Computed values

elementary step CH3* → CH2* + H* over Mo(110) in the presence of 7.1 preadsorbed CH3 species per nm², 1.12 nm² cell / harmonic transition-state theory on rev-vdW-DF2 (remark: this method missed its lab check on clean surfaces' barriers; the layer rearranges into a higher form than its reference, and a lower one may exist) / log10 of the reverse rate coefficient in s⁻¹ per surface site at 300 °C, for unit coverages of the reacting species: 4.8
the product complex of the gas-phase reaction Hf(CH3O)(MeCp)2(CH3) + cyclo[NHSiH2NHSiH2] → Hf(cyclo[NSiH2NHSiH2])(MeCp)2(CH3) + CH3OH, singlet; second reactant: a molecular model of a silazane ring of two Si; surface modeled: silicon nitride / ωB97X-D3(BJ) / net charge of the first reactant fragment from Hirshfeld population analysis: 0.15 e